First-principles data

Formula, Symmetry, System, Method, E_vac − EF [eV]
Ni3S2, R32, "(0001) surface, 7.0 Å film", r²SCAN+rVV10, 5.42
ZrCuGa, F4̄3m, "(110) slab, t_film = 10.5 Å", LDA, 4.17
SnTe₃, P4/nmm, "(100) slab, t_film = 6.6 Å", r²SCAN+SOC, 4.38
Mg2Ir3Zn6, -, "(100) film, about 9 Å thick (on the ordered crystal's own axes)", r2SCAN, 4.01